Calculated properties

compound; symmetry; system; theory; remark; result
alpha-quartz SiO2; -; hafnium-for-silicon substitution next to a vacant oxygen site, overall spin moment 1 μB when the defect charge is +1, 0 μB when it is 0; HISS + one-dimensional multiphonon theory with HSE06 coupling; "one charge is never the lowest (negative U); such values missed their lab check badly, and real capture can be far faster"; hole capture cross section by direct multiphonon emission at 300 K for the defect in charge state 0 5.4e-20 cm²
4H-SiC; -; fluorine-for-carbon substitution, C k-site, spin moment 1 μB at q = 0, 0 μB at q = -1, not the ground-state structure at q = -1 but a metastable one; HSE06 + one-dimensional multiphonon theory; such values missed their lab check badly, and real capture can be far faster; "direct NMP electron capture cross section, 300 K, charge state 0 6.5e-16 cm²; direct NMP electron capture cross section, 150 K, charge state 0 2.8e-16 cm²; direct NMP electron capture cross section, 450 K, charge state 0 1e-15 cm²; electron capture coefficient Cn at 300 K by direct multiphonon capture, initial charge state 0 1.3e-08 cm³/s; Ea of the electron capture cross section around 300 K, defect initially in charge state 0 0.03 eV"
GaN; -; vacant gallium site next to interstitial hydrogen, overall spin moment 1 μB when the defect charge is -1, 0 μB when it is -2; HSE06 + one-dimensional multiphonon theory; "from an extrapolated curve; other routes probably dominate; such values missed their lab check badly, and real capture can be far faster"; "hole capture cross section by direct multiphonon emission at 300 K for the defect in charge state -2 1.8e-19 cm²; hole capture cross section by direct multiphonon emission at 150 K for the defect in charge state -2 1e-19 cm²; hole capture cross section by direct multiphonon emission at 450 K for the defect in charge state -2 6e-19 cm²; hole trapping coefficient at 300 K via direct multiphonon emission, trap charge state -2 prior to capture 1.8e-12 cm³/s; Ea(σp) near 300 K, q = -2 before capture 0.05 eV"
β-Ga2O3; -; iron-for-gallium substitution, 6-coordinate Ga site, mean Ga–O bond length 2.00 Å, spin-only moments 5 μB (charge 0) and 4 μB (charge -1); r2SCAN + one-dimensional multiphonon theory with HSE06 coupling; "one charge would lose its carrier to a band; this level is far from its measurements; such values missed their lab check badly, and real capture can be far faster"; direct NMP electron capture cross section, 300 K, charge state 0 2.8e-20 cm²
monoclinic HfO2; -; copper-for-hafnium substitution, M_tot = 2 μ_B at q = -1, M_tot = 1 μ_B at q = -2, metastable state at q = -1; DD-r2SCAN + one-dimensional multiphonon theory with HSE06 coupling; "the host also self-traps holes; from an extrapolated curve; near or past the s-wave limit, so it only shows fast capture; such values missed their lab check badly, and real capture can be far faster"; hole capture cross section by direct multiphonon emission at 300 K for the defect in charge state -2 1.5e-14 cm²
β-Si3N4; P63/m; As on N's site, on the N site with 3 Si neighbours at a mean 1.74 Å, net spin 1 μB at charge -1 and 0 μB at charge -2, in a metastable form at charge -1; DD-r2SCAN + one-dimensional multiphonon theory with HSE06 coupling; "one charge is never the lowest (negative U); depends on where the coupling is taken; such values missed their lab check badly, and real capture can be far faster"; direct NMP electron capture cross section, 300 K, charge state -1 1.6e-21 cm²
InGaZnO4; P2/m; technetium-for-gallium substitution, no cation disorder, net spin moment per supercell 3 μB in charge state +1 and 4 μB in charge state 0; r2SCAN + one-dimensional multiphonon theory with HSE06 coupling; "one charge would lose its carrier to a band; other routes probably dominate; such values missed their lab check badly, and real capture can be far faster"; "direct NMP electron capture cross section, 300 K, charge state +1 1.2e-19 cm²; hole capture cross section by direct multiphonon emission at 300 K for the defect in charge state 0 4.7e-20 cm²"
corundum (Al2O3); -; interstitial ruthenium, overall spin moment 1 μB when the defect charge is -1, 0 μB when it is -2; HSE06 + one-dimensional multiphonon theory; "one charge is never the lowest (negative U); such values missed their lab check badly, and real capture can be far faster"; "direct NMP electron capture cross section, 300 K, charge state -1 2.8e-16 cm²; direct NMP electron capture cross section, 150 K, charge state -1 8.5e-17 cm²; direct NMP electron capture cross section, 450 K, charge state -1 4.4e-16 cm²; electron capture coefficient Cn at 300 K by direct multiphonon capture, initial charge state -1 5.3e-09 cm³/s; Ea of the electron capture cross section around 300 K, defect initially in charge state -1 0.03 eV"
Si; -; silver substitutional next to interstitial hydrogen, overall spin moment 1 μB when the defect charge is -1, 0 μB when it is -2; r2SCAN + one-dimensional multiphonon theory with HSE06 coupling; "one charge would lose its carrier to a band; this level is far from its measurements; from an extrapolated curve; such values missed their lab check badly, and real capture can be far faster"; direct NMP electron capture cross section, 300 K, charge state -1 2.7e-21 cm²
c-In2O3; -; vacant indium site, 6-fold O-coordinated In site, mean distance 2.18 Å, total magnetic moment 1 μB for q = -2 and 0 μB for q = -3, metastable configuration for q = -2; HSE06 + one-dimensional multiphonon theory; "one charge is never the lowest (negative U); the carrier changes its orbital on the way; depends on where the coupling is taken; such values missed their lab check badly, and real capture can be far faster"; "direct NMP electron capture cross section, 300 K, charge state -2 1.7e-18 cm²; direct NMP electron capture cross section, 150 K, charge state -2 2e-19 cm²; direct NMP electron capture cross section, 450 K, charge state -2 4.4e-18 cm²; electron capture coefficient Cn at 300 K by direct multiphonon capture, initial charge state -2 4.2e-11 cm³/s; Ea of the electron capture cross section around 300 K, defect initially in charge state -2 0.07 eV"
zinc-blende GaAs; F-43m; interstitial Ir, net spin 2 μB at charge +1 and 1 μB at charge 0, in a metastable form at charge +1; DD-r2SCAN + one-dimensional multiphonon theory with HSE06 coupling; "the spin is unsure; from an extrapolated curve; such values missed their lab check badly, and real capture can be far faster"; hole capture cross section by direct multiphonon emission at 300 K for the defect in charge state 0 9.7e-15 cm²